Calculated properties

InGaSb2 (space group P3m1); PET-OMat-S (machine-learned potential); shear modulus (Hill average) 20.96 GPa; Young's modulus (Hill average) 53.30 GPa; elastic constant C11 68.40 GPa; elastic constant C12 27.70 GPa; elastic constant C13 19.02 GPa; elastic constant C33 81.36 GPa
AgMnO2 (space group P-1); DFT-r2SCAN; shear modulus (Hill average) 34.89 GPa; Young's modulus (Hill average) 95.70 GPa; largest spin moment on one atom 3.673 μB; Poisson's ratio (Hill average) 0.371; longitudinal speed of sound in a polycrystal 5.127 km/s; transverse speed of sound in a polycrystal 2.320 km/s
Sn₂TaZr₃ (space group No. 164); PET-OMAD-S (machine-learned potential); shear modulus (Hill average) 33.23 GPa; Young's modulus (Hill average) 91.39 GPa; elastic constant C11 196.7 GPa; elastic constant C12 113.7 GPa; elastic constant C13 61.99 GPa; elastic constant C33 229.5 GPa
Cu₃FeTi₄ (space group No. 123); EAM (force field); shear modulus (Hill average) 40.73 GPa; Young's modulus (Hill average) 109.8 GPa; elastic constant C11 136.9 GPa; elastic constant C12 112.3 GPa; elastic constant C13 112.8 GPa; elastic constant C33 136.2 GPa
Al₂Ca₂S₅ (space group No. 164); PET-MAD-S 1.6+D3(BJ) (machine-learned potential); shear modulus (Hill average) 25.40 GPa; Young's modulus (Hill average) 64.17 GPa; elastic constant C11 101.5 GPa; elastic constant C12 38.40 GPa; elastic constant C13 21.54 GPa; elastic constant C33 60.28 GPa
FePbRuZr (space group No. 216); SevenNet-0 (machine-learned potential); shear modulus (Hill average) 17.07 GPa; Young's modulus (Hill average) 49.43 GPa; elastic constant C11 157.9 GPa; elastic constant C12 155.9 GPa; elastic constant C44 52.26 GPa; Poisson's ratio (Hill average) 0.447
AlNiO₃ (space group No. 161); MACE-MPA-0 (machine-learned potential); shear modulus (Hill average) 69.66 GPa; Young's modulus (Hill average) 185.3 GPa; elastic constant C11 283.0 GPa; elastic constant C12 160.5 GPa; elastic constant C13 105.1 GPa; elastic constant C33 325.1 GPa
BeMg₂Se₂Te (space group No. 156); MACE-MPA-0 (machine-learned potential); shear modulus (Hill average) 23.21 GPa; Young's modulus (Hill average) 60.95 GPa; elastic constant C11 93.20 GPa; elastic constant C12 38.98 GPa; elastic constant C13 30.39 GPa; elastic constant C33 102.9 GPa
RuSi₂Ta₂ (space group No. 127); DFT-r2SCAN; shear modulus (Hill average) 135.1 GPa; Young's modulus (Hill average) 339.8 GPa; elastic constant C11 429.4 GPa; elastic constant C12 169.6 GPa; elastic constant C13 144.2 GPa; elastic constant C33 346.7 GPa
AsFS₃ (space group No. 7); PET-MAD-S 1.6+D3(BJ) (machine-learned potential); shear modulus (Hill average) 5.37 GPa; Young's modulus (Hill average) 13.75 GPa; Poisson's ratio (Hill average) 0.281
Be₃HgSe₇Zn₃ (space group No. 160); SevenNet-0 (machine-learned potential); shear modulus (Hill average) 26.40 GPa; Young's modulus (Hill average) 69.79 GPa; elastic constant C11 101.9 GPa; elastic constant C12 47.21 GPa; elastic constant C13 42.31 GPa; elastic constant C33 119.7 GPa
In₃La₂Te₆Y (space group No. 12); DFT-PBEsol; shear modulus (Hill average) 19.13 GPa; Young's modulus (Hill average) 47.79 GPa; Poisson's ratio (Hill average) 0.249; longitudinal speed of sound in a polycrystal 3.090 km/s; transverse speed of sound in a polycrystal 1.787 km/s; elastic Debye temperature 182.1 K
CaF2-type cobalt disilicide; GFN1-xTB (tight binding); shear modulus (Hill average) 44.42 GPa; Young's modulus (Hill average) 122.8 GPa; elastic constant C11 217.6 GPa; elastic constant C12 151.1 GPa; elastic constant C44 53.90 GPa; Poisson's ratio (Hill average) 0.382; vs expt.: Young's modulus = 160 GPa, C11 = 225 GPa (single crystal, 298 K, ultrasonic), C12 = 138 GPa (single crystal, 298 K, ultrasonic), C44 = 84 GPa (single crystal, 298 K, ultrasonic)
IrSbU (space group No. 216); MACE-MPA-0 (machine-learned potential); shear modulus (Hill average) 55.14 GPa; Young's modulus (Hill average) 146.4 GPa; elastic constant C11 215.4 GPa; elastic constant C12 105.1 GPa; elastic constant C44 55.11 GPa; Poisson's ratio (Hill average) 0.328
Co₁₀NbW (space group No. 149); SevenNet-0 (machine-learned potential); shear modulus (Hill average) 64.40 GPa; Young's modulus (Hill average) 175.9 GPa; elastic constant C11 318.2 GPa; elastic constant C12 208.8 GPa; elastic constant C13 143.0 GPa; elastic constant C33 339.9 GPa
CdTe₃Zn₂ (space group No. 156); Stillinger-Weber (force field); shear modulus (Hill average) 20.64 GPa; Young's modulus (Hill average) 54.40 GPa; elastic constant C11 84.83 GPa; elastic constant C12 37.77 GPa; elastic constant C13 32.15 GPa; elastic constant C33 75.86 GPa
CCa₂ (space group No. 225); DFT-PBEsol; shear modulus (Hill average) 30.52 GPa; Young's modulus (Hill average) 77.76 GPa; elastic constant C11 149.3 GPa; elastic constant C12 11.30 GPa; elastic constant C44 16.40 GPa
Zr4N3O (space group Cmmm); SevenNet-l3i5 (machine-learned potential); shear modulus (Hill average) 95.79 GPa; Young's modulus (Hill average) 252.6 GPa; Poisson's ratio (Hill average) 0.319; longitudinal speed of sound in a polycrystal 7.098 km/s; transverse speed of sound in a polycrystal 3.663 km/s; elastic Debye temperature 529.0 K
BiHInRb (space group No. 156); DFT-PBEsol; shear modulus (Hill average) 11.53 GPa; Young's modulus (Hill average) 28.96 GPa; elastic constant C11 52.17 GPa; elastic constant C12 19.52 GPa; elastic constant C13 10.43 GPa; elastic constant C33 18.96 GPa
Be₂BiP₃Sn₂ (space group No. 5); DFT-r2SCAN; shear modulus (Hill average) 45.71 GPa; Young's modulus (Hill average) 112.1 GPa; Poisson's ratio (Hill average) 0.226; longitudinal speed of sound in a polycrystal 4.976 km/s; transverse speed of sound in a polycrystal 2.961 km/s
In5Ga3As8 (space group C2/m); MACE-MPA-0 (machine-learned potential); shear modulus (Hill average) 29.12 GPa; Young's modulus (Hill average) 76.34 GPa; Poisson's ratio (Hill average) 0.311; longitudinal speed of sound in a polycrystal 4.008 km/s; transverse speed of sound in a polycrystal 2.099 km/s; elastic Debye temperature 250.6 K
NiPtRu₄ (space group No. 8), Cm-ordered, unlike-pair fraction 50%; MACE-MPA-0 (machine-learned potential); shear modulus (Hill average) 145.5 GPa; Young's modulus (Hill average) 376.7 GPa; highest zone-centre vibration of the computed cell 219.6 cm⁻¹; energy relative to the Amm2 order -14.04 meV/atom; Poisson's ratio (Hill average) 0.295; longitudinal speed of sound in a polycrystal 6.122 km/s
Ag3Cu3Ga2 (space group Pmmm); PET-OMat-S (machine-learned potential); shear modulus (Hill average) 22.56 GPa; Young's modulus (Hill average) 62.92 GPa; Poisson's ratio (Hill average) 0.394; longitudinal speed of sound in a polycrystal 3.792 km/s; transverse speed of sound in a polycrystal 1.584 km/s; elastic Debye temperature 215.9 K
Hg₂Se₄TeZn₃ (space group No. 160); Stillinger-Weber (force field); shear modulus (Hill average) 25.19 GPa; Young's modulus (Hill average) 66.76 GPa; elastic constant C11 106.5 GPa; elastic constant C12 49.91 GPa; elastic constant C13 41.53 GPa; elastic constant C33 95.96 GPa
FeMn₂Ni₉ (space group No. 164); PET-OMat-S (machine-learned potential); shear modulus (Hill average) 92.10 GPa; Young's modulus (Hill average) 236.4 GPa; elastic constant C11 333.4 GPa; elastic constant C12 119.9 GPa; elastic constant C13 93.07 GPa; elastic constant C33 360.6 GPa
Mn₂SeTe (space group No. 156), using the Cd₂SeTe cell parameters; DFT-PBEsol; shear modulus (Hill average) 13.94 GPa; Young's modulus (Hill average) 35.87 GPa; elastic constant C11 46.78 GPa; elastic constant C12 19.22 GPa; elastic constant C13 17.08 GPa; elastic constant C33 52.34 GPa
Zn2SiS4 (space group I-42d); SevenNet-0 (machine-learned potential); shear modulus (Hill average) 17.67 GPa; Young's modulus (Hill average) 46.28 GPa; elastic constant C11 47.68 GPa; elastic constant C12 33.71 GPa; elastic constant C13 34.54 GPa; elastic constant C33 69.09 GPa
Al₃Cu₄PtRu₂ (space group No. 156); MACE-MPA-0 (machine-learned potential); shear modulus (Hill average) 32.07 GPa; Young's modulus (Hill average) 89.27 GPa; elastic constant C11 192.3 GPa; elastic constant C12 134.7 GPa; elastic constant C13 83.66 GPa; elastic constant C33 247.1 GPa
Zr2Ir2Cu (space group C2/c); PET-OMat-S (machine-learned potential); shear modulus (Hill average) 30.98 GPa; Young's modulus (Hill average) 86.84 GPa; Poisson's ratio (Hill average) 0.401; longitudinal speed of sound in a polycrystal 3.950 km/s; transverse speed of sound in a polycrystal 1.603 km/s; elastic Debye temperature 208.7 K
C2H8CdI2N4Se2 (space group P21/c); SevenNet-l3i5+D3(BJ) (machine-learned potential); shear modulus (Hill average) 4.04 GPa; Young's modulus (Hill average) 10.68 GPa; Poisson's ratio (Hill average) 0.322; longitudinal speed of sound in a polycrystal 2.140 km/s; transverse speed of sound in a polycrystal 1.096 km/s; elastic Debye temperature 145.3 K
Lu2Pt5Si2 (space group P4/mmm); PET-OMat-S (machine-learned potential); shear modulus (Hill average) 58.01 GPa; Young's modulus (Hill average) 155.8 GPa; elastic constant C11 216.2 GPa; elastic constant C12 112.5 GPa; elastic constant C13 147.1 GPa; elastic constant C33 260.0 GPa
F₇Na₃Ru (space group No. 8); DFT-PBEsol; shear modulus (Hill average) 11.76 GPa; Young's modulus (Hill average) 31.06 GPa; largest spin moment on one atom 1.260 μB; Poisson's ratio (Hill average) 0.321; longitudinal speed of sound in a polycrystal 3.680 km/s; transverse speed of sound in a polycrystal 1.890 km/s